Tin-site nitrogen in antifluorite Mg₂Sn (at the allowed chemical potentials that minimize its formation energy) was studied in r²SCAN with HSE06 band edges, where its defect formation energy with E_F halfway between the VBM and CBM equals 2.87 eV.